Computed values

According to DFT (LDA), trigonal TiAs2O6H2 (space group P-3, No. 147) has a mean atomic volume of 10.9 Å³ per atom.